Simulation summary

An O atom (bonded to 3 Al at 1.77 to 1.83 Å; 4.8 Å into the amorphous Al2O3 from the interface at the C face (000-1) of 4H-SiC) in a stack of Al2O3/4H-SiC(0001) interface was studied in r2SCAN ΔSCF on HSE06 geometries (remark: atoms' shifts narrowly missed their lab check; one small model of the interface), where its O 1s binding energy shift relative to the average inside the amorphous Al2O3 equals 0.67 eV. Within transition-state theory on HSE06-D3(BJ)//r2SCAN+rVV10, the reaction Mo(C6H6)2 → Mo(C6H6)* + C6H6 on amorphous Si3N4 surface with 4.3 NH2 nm⁻² and 4.3 NH nm⁻² (lateral cell area 1.16 nm², under 10 Pa of gas) (remark: not checked against measurements; its edge-sharing tetrahedra may be unusually reactive; one patch of a glass that a learned potential made; the slab has a lower form) is found to have an Arrhenius activation energy for desorption of the gaseous product at 250 °C of 0.48 eV and a log10 of the desorption rate constant of the gaseous product in s⁻¹ at 250 °C of 10.7. CH3NHCH/Co(0001) was studied in rev-vdW-DF2, where its Bader charge on the adsorbate (net) equals -0.30 e, its ΔWF on adsorption, 0.85 nm² per adsorbate equals -1.16 eV and its ω_max of the adsorbate (harmonic) equals 3380 cm-1. Within r2SCAN with HSE06 band edges, C_S in cubic CdS (F-43m) (remark: such peaks were too low in GaN) is found to have an emission peak energy for radiative hole capture in charge state -1 of 0.75 eV. a free-standing (111) slab of polar orthorhombic (Pca21) HfO2 with 5 cation layers (polar axis along c, 4 H2O adsorbed on each surface per 45 Å² cell) was studied in PBEsol on r2SCAN+rVV10 geometries (remark: not checked against measurements), where its E(parent bulk) − E(monoclinic P21/c bulk) equals 60.0 meV per cation. Within PBEsol ΔSCF on r2SCAN+rVV10 geometries, a C atom (bonded to 3 H and Al; C-Al 1.95 Å) of intact adsorbed AlMe2Cl on InGaZnO4 (amorphous, 6.9 surface OH per nm²) (θ = 0.86 nm⁻²) (remark: its lab check passed, but had no case like this; one small patch, and a learned potential made the glass; the surface is metastable, as it has a lower form; a bond of the surface opens) is found to have a C 1s binding energy (referenced to the vacuum level of the adsorbate-free surface, calibrated to one measured line) of 288.22 eV. Al(NEt2)3 adsorbed on hydroxylated α-Al2O3(0001), with 15.3 bridging OH per nm² (adsorbed without dissociation, 0.73/nm²) was studied in RPBE-D3//r2SCAN+rVV10 (remark: not checked against measurements; counts from the monomer, though the vapour can be largely dimers; a bond of the surface opens), where its E_ads (negative for stable adsorption) equals -1.62 eV. Experimentally, Si (Fd-3m) has a defect level above the valence band of 0.55 eV (for Zn, double acceptor, second ionization) and a defect level below the conduction band of 0.55 eV (for Zn, double acceptor, -/2-). Zn_Si in Si (net magnetization 1 μB (q = -1), 0 μB (q = -2)) was studied in HSE (remark: this level is far from its measurements), where its (-1/-2) CTL above the VBM equals 0.64 eV and its (-1/-2) CTL below the CBM equals 0.49 eV. Interstitial Ru in GeAsSe (Pnna) was studied in r2SCAN+rVV10 with HSE06 band edges (remark: a lower state may be missing; such peaks were too low in GaN), where its PL band maximum ħω_max for radiative capture of a CBM electron in charge state +1 equals 1.13 eV. a single Mo adatom on Si-substituted W(110) (Si in 1/4 of the top layer) was studied in transition-state theory on PBEsol with r2SCAN+rVV10's prefactor (remark: not checked against measurements; the added element's arrangement is assumed; the prefactor is assumed, and may be tenfold off), where its kex per path, adatom ↔ surface atom (T = 25 °C) equals 120 s⁻¹, its kex per path, adatom ↔ surface atom (T = 100 °C) equals 17000 s⁻¹, its kex per path, adatom ↔ surface atom (T = 250 °C) equals 4.4e+06 s⁻¹ and its kex per path, adatom ↔ surface atom (T = 400 °C) equals 9.6e+07 s⁻¹. An O atom (neighbours Zn at 1.97 Å (which has 5 O), Zn at 1.98 Å (4 O), Zn at 2.02 Å (5 O), In at 2.21 Å (6 O)) in amorphous indium zinc oxide with an atomic In:Zn ratio of 1:3 (undefected host, quenched structure no. 1) was studied in LAK ΔSCF on r2SCAN geometries (remark: not checked against measurements; a learned potential made the glass), where its oxygen 1s core-level binding energy minus its mean value in the film without defects equals -0.32 eV. Within rev-vdW-DF2, the surface reaction Al(acac)I2(ads) → AlI2(ads) + acac(ads) on NiAl(110) with Al/Ni termination (acac: acetylacetonate) (remark: this method missed its lab check; the path may rise further; only an estimate, as no saddle converged; further bonds break past the saddle) is found to have a transition-state energy relative to the adsorbed reactant of 0.58 eV and an apparent activation barrier, referenced to the gas-phase reactant of -0.50 eV. Within optB88-vdW//r2SCAN+rVV10, the reaction O-H* + Ru(PhEt)(Et-chd) → O-Ru(PhEt)(Et-chd·H)* (Ru(PhEt)(Et-chd) = (1-ethyl-1,4-cyclohexadiene)(ethylbenzene)ruthenium) at a full inhibitor layer of (dimethylamino)trimethylsilane (bound by SiMe3(NMe2) + H* → SiC3H9* + C2H7N; 2.8 per nm²) on a-SiO2 with an OH site density of 4.1 sites/nm² (1.45 nm² supercell) (remark: not checked against measurements; a higher saddle may lie on the way; a spectator ligand has slipped on or left its metal; an unconfirmed saddle; crowded by its periodic images; one patch of a glass that a learned potential made; the slab has a lower form) is found to have an ETS − EIS, with the adsorbed state as initial state (IS) of 3.67 eV. Within rev-vdW-DF2, C6H6 adsorbed on Mo(110) (surface cell area 1.12 nm²) (remark: a forced packing, past saturation) is found to have an electron work function at a surface coverage of 3.6 nm⁻² of 3.41 eV and a layer-averaged Bader charge of the adsorbates at a surface density of 3.6 nm⁻² of -0.83 e. CHCHCH on the silicon-terminated PtSi(011) surface, Miller index referred to axes b < a < c was studied in optB88-vdW//rev-vdW-DF2 (remark: the same calculation in rev-vdW-DF2 missed its lab check), where its ΔEf [CH4(g)/H2(g) reference] equals 2.90 eV. Cr(CO)6(s) (molecular solid, orthorhombic Pnma, 4 formula units per unit cell) was studied in rev-vdW-DF2 (remark: this method missed its lab check on differences between like compounds; this functional's sublimation energies depend on the pseudopotentials), where its E_sub (no ZPE or thermal corrections) equals 71.6 kJ mol⁻¹, its molar enthalpy of sublimation at T = 298 K equals 66.8 kJ mol⁻¹, its rigid-molecule static sublimation energy (in-crystal molecular geometry) equals 71.8 kJ mol⁻¹ and its molecular relaxation energy (gas-phase minimum minus isolated molecule at its crystal geometry) equals -0.2 kJ mol⁻¹.